{"formula": "bare, unpassivated (110) InAs", "case": "Cl atom (bonded to In of the surface) of the adsorbed product of the step HfCl4 → HfCl3* + Cl*, surface coverage 0.64 nm⁻²", "xc": "r2SCAN+rVV10", "remark": "the product may have lower forms", "interatomic distance of the Cl-In bond (adsorbate to substrate) [Å]": 2.39, "Δz above the uppermost heavy atom of the adsorbate-free surface [Å]": 1.6}